First-principles data

## CuGaGe2Y2 (space group Pmm2)
r2SCAN results
volume: 20.0 Å3/atom

## C10H12F2O2S (space group P21)
r2SCAN results
r2SCAN band gap without spin-orbit coupling: 3.72 eV